| Compound | System | Functional | Remark | Mixing energy relative to isostructural PbBi2Te4 and PbSb2Te4 sheets [meV atom⁻¹] |
|---|---|---|---|---|
| Pb3Bi2Sb4Te12 | nanosheet | LAK | doubtful: it includes the strain energy of another functional's geometry | -1.320 |